With r²SCAN, we obtain for Sc<sub>5</sub>Bi<sub>4</sub>Se (R-3m, no. 166) a density ρ of 7.36 g/cm^3, a formation energy ΔE<sub>cp</sub> relative to the most competing phases of 35 meV per atom, a cohesive energy of the solid of 4.19 eV atom⁻¹ and a Fermi-level density of states of 0.28 per eV per atom. With r²SCAN, we obtain for Sr<sub>2</sub>(CN<sub>2</sub>)Cl<sub>2</sub> (C2/m, no. 12) a density ρ of 3.20 g/cm^3, a formation energy ΔE<sub>cp</sub> relative to the most competing phases of -38 meV per atom and a cohesive energy of the solid of 5.16 eV atom⁻¹. With r²SCAN, we obtain for SrCaCl<sub>2</sub>F<sub>2</sub> (P4/nmm, no. 129) a density ρ of 3.55 g/cm^3, a formation energy ΔE<sub>cp</sub> relative to the most competing phases of 11 meV per atom and a cohesive energy of the solid of 4.93 eV atom⁻¹. With r²SCAN, we obtain for Zr<sub>3</sub>Ge<sub>2</sub> (P4/mbm, no. 127) a density ρ of 7.14 g/cm^3, a formation energy ΔE<sub>cp</sub> relative to the most competing phases of -3 meV per atom, a cohesive energy of the solid of 5.86 eV atom⁻¹ and a Fermi-level density of states of 0.76 per eV per atom. With r²SCAN, we obtain for 6H-BaRuO3 (P63/mmc) a density ρ of 7.07 g/cm^3, a formation energy ΔE<sub>cp</sub> relative to the most competing phases of -27 meV per atom, a cohesive energy of the solid of 5.42 eV atom⁻¹ and a Fermi-level density of states of 0.24 per eV per atom. With r²SCAN+rVV10, we obtain for BaCa<sub>2</sub>N<sub>2</sub> (P-3m1, no. 164) a density ρ of 4.13 g/cm^3, a formation energy ΔE<sub>cp</sub> relative to the most competing phases of 61 meV per atom and a cohesive energy of the solid of 4.07 eV atom⁻¹. With r²SCAN, we obtain for Li2AgF5 (C2/c) a density ρ of 3.84 g/cm^3, a formation energy ΔE<sub>cp</sub> relative to the most competing phases of 52 meV per atom and a cohesive energy of the solid of 3.44 eV atom⁻¹. Calculations on Pr<sub>3</sub>Co<sub>3</sub>Ga (Cmcm, no. 63) with r²SCAN yield a density ρ of 7.44 g/cm^3, a formation energy ΔE<sub>cp</sub> relative to the most competing phases of 79 meV per atom and a Fermi-level density of states of 0.66 per eV per atom. Calculations on Ti<sub>5</sub>TaOs<sub>4</sub> (R-3m, no. 166) with r²SCAN yield a density ρ of 13.03 g/cm^3, a formation energy ΔE<sub>cp</sub> relative to the most competing phases of 68 meV per atom, a cohesive energy of the solid of 6.97 eV atom⁻¹ and a Fermi-level density of states of 0.57 per eV per atom. Calculations on ordered In<sub>0.125</sub>Ga<sub>0.875</sub>N (Cm, no. 8) with r²SCAN yield a density ρ of 6.26 g/cm^3, a formation energy ΔE<sub>cp</sub> relative to the most competing phases of 30 meV per atom and a cohesive energy of the solid of 4.34 eV atom⁻¹. With r²SCAN, we obtain for SrCu2Se2 (P-3m1) a density ρ of 5.88 g/cm^3, a formation energy ΔE<sub>cp</sub> relative to the most competing phases of 68 meV per atom and a cohesive energy of the solid of 3.91 eV atom⁻¹. Calculations on 27R-SiC (R3m) with r²SCAN+rVV10 yield a density ρ of 3.23 g/cm^3, a formation energy ΔE<sub>cp</sub> relative to the most competing phases of -324 meV per atom and a cohesive energy of the solid of 6.59 eV atom⁻¹. Experimentally, it has a density of 3.21 g/cm³ (27R). Experimentally, SiC (zincblende, F-43m) has a cohesive energy of 6.15 eV per atom. Calculations on Hg2BeTe3 (Cmc21) with r²SCAN+rVV10 yield a density ρ of 7.36 g/cm^3, a formation energy ΔE<sub>cp</sub> relative to the most competing phases of 13 meV per atom and a cohesive energy of the solid of 2.40 eV atom⁻¹. Calculations on SrAg<sub>2</sub>SiS<sub>4</sub> (I222, no. 23) with r²SCAN+rVV10 yield a density ρ of 4.43 g/cm^3, a formation energy ΔE<sub>cp</sub> relative to the most competing phases of -14 meV per atom and a cohesive energy of the solid of 4.20 eV atom⁻¹. In experiments on SrAg2SiS4 (tetragonal, I-42m), the density is 4.379 g/cm³ (X-ray density). Calculations on Eu<sub>2</sub>CoRu<sub>3</sub>Ge<sub>4</sub> (P-4m2, no. 115) with r²SCAN yield a density ρ of 8.82 g/cm^3, a formation energy ΔE<sub>cp</sub> relative to the most competing phases of 10 meV per atom, a cohesive energy of the solid of 4.90 eV atom⁻¹ and a Fermi-level density of states of 0.81 per eV per atom. With r²SCAN, we obtain for Al<sub>2</sub>TeS<sub>2</sub> (I4<sub>1</sub>md, no. 109) a density ρ of 3.17 g/cm^3, a formation energy ΔE<sub>cp</sub> relative to the most competing phases of -18 meV per atom and a cohesive energy of the solid of 4.11 eV atom⁻¹. With r²SCAN, we obtain for BaPd<sub>3</sub>P<sub>2</sub> (C2/m, no. 12) a density ρ of 7.76 g/cm^3, a formation energy ΔE<sub>cp</sub> relative to the most competing phases of 50 meV per atom, a cohesive energy of the solid of 4.30 eV atom⁻¹ and a Fermi-level density of states of 0.42 per eV per atom. With r²SCAN+rVV10, we obtain for NaBaP<sub>3</sub>O<sub>9</sub> (P-1, no. 2) a density ρ of 3.44 g/cm^3, a formation energy ΔE<sub>cp</sub> relative to the most competing phases of 10 meV per atom and a cohesive energy of the solid of 5.49 eV atom⁻¹. Calculations on CaTi<sub>2</sub>SnO<sub>6</sub> (Pmc2<sub>1</sub>, no. 26) with r²SCAN yield a density ρ of 4.87 g/cm^3, a formation energy ΔE<sub>cp</sub> relative to the most competing phases of 72 meV per atom and a cohesive energy of the solid of 6.11 eV atom⁻¹. Calculations on cubic perovskite strontium nickelate with r²SCAN yield a density ρ of 5.89 g/cm^3, a formation energy ΔE<sub>cp</sub> relative to the most competing phases of 211 meV per atom, a cohesive energy of the solid of 4.74 eV atom⁻¹ and a Fermi-level density of states of 0.84 per eV per atom. With r²SCAN+rVV10, we obtain for orthorhombic perovskite samarium orthoferrite a density ρ of 7.32 g/cm^3 and a formation energy ΔE<sub>cp</sub> relative to the most competing phases of -30 meV per atom. As measured, it has a density of 7.239 g/cm³ (single crystal, X-ray density, X-ray diffraction). With r²SCAN, we obtain for rock salt magnesium selenide a density ρ of 4.18 g/cm^3, a formation energy ΔE<sub>cp</sub> relative to the most competing phases of 11 meV per atom and a cohesive energy of the solid of 3.58 eV atom⁻¹. As measured, it has a density of 4.2 g/cm³ (rock salt). As measured, MgSe (phase not stated) has a cohesive energy of 662 kJ/mol, or 3.43 eV per atom (heats of formation). With r²SCAN, we obtain for full-Heusler Rh<sub>2</sub>MnSn a density ρ of 10.31 g/cm^3, a formation energy ΔE<sub>cp</sub> relative to the most competing phases of -82 meV per atom, a cohesive energy of the solid of 4.94 eV atom⁻¹ and a Fermi-level density of states of 0.29 per eV per atom. With r²SCAN+rVV10, we obtain for BeCdGe<sub>2</sub>As<sub>4</sub> (I-4, no. 82) a density ρ of 5.30 g/cm^3, a formation energy ΔE<sub>cp</sub> relative to the most competing phases of 38 meV per atom and a cohesive energy of the solid of 3.35 eV atom⁻¹. With r²SCAN, we obtain for K<sub>2</sub>Se<sub>2</sub> (potassium diselenide) (P-62m, no. 189) a density ρ of 2.82 g/cm^3, a formation energy ΔE<sub>cp</sub> relative to the most competing phases of -35 meV per atom and a cohesive energy of the solid of 2.81 eV atom⁻¹. With r²SCAN+U, we obtain for Ni<sub>5</sub>GeO<sub>4</sub>(BO<sub>3</sub>)<sub>2</sub> (Pmc2<sub>1</sub>, no. 26) a density ρ of 5.44 g/cm^3 and a formation energy ΔE<sub>cp</sub> relative to the most competing phases of 48 meV per atom. Calculations on Ca<sub>6</sub>Co<sub>3</sub>FeO<sub>12</sub> (C2, no. 5) with r²SCAN+U yield a density ρ of 4.48 g/cm^3 and a formation energy ΔE<sub>cp</sub> relative to the most competing phases of 11 meV per atom. Calculations on Li<sub>4</sub>Ca<sub>3</sub>Si<sub>2</sub>N<sub>6</sub> (C2/m, no. 12) with r²SCAN yield a density ρ of 2.87 g/cm^3, a formation energy ΔE<sub>cp</sub> relative to the most competing phases of -28 meV per atom and a cohesive energy of the solid of 4.53 eV atom⁻¹. With r²SCAN, we obtain for Ti<sub>8</sub>AlC<sub>4</sub> (P6<sub>3</sub>/mmc, no. 194) a density ρ of 4.37 g/cm^3, a formation energy ΔE<sub>cp</sub> relative to the most competing phases of 31 meV per atom, a cohesive energy of the solid of 6.25 eV atom⁻¹ and a Fermi-level density of states of 0.56 per eV per atom. Calculations on SrMg<sub>4</sub>Au (Pmma, no. 51) with r²SCAN yield a density ρ of 4.16 g/cm^3, a formation energy ΔE<sub>cp</sub> relative to the most competing phases of 12 meV per atom, a cohesive energy of the solid of 2.34 eV atom⁻¹ and a Fermi-level density of states of 0.44 per eV per atom. Calculations on Hf2Zr6Pd3Ag (P4/mmm) with r²SCAN yield a density ρ of 9.14 g/cm^3, a formation energy ΔE<sub>cp</sub> relative to the most competing phases of -2 meV per atom, a cohesive energy of the solid of 5.57 eV atom⁻¹ and a Fermi-level density of states of 0.58 per eV per atom. Calculations on MgGa<sub>2</sub>SiN<sub>4</sub> (Pmn2<sub>1</sub>, no. 31) with r²SCAN yield a density ρ of 4.69 g/cm^3, a formation energy ΔE<sub>cp</sub> relative to the most competing phases of 6 meV per atom and a cohesive energy of the solid of 4.91 eV atom⁻¹.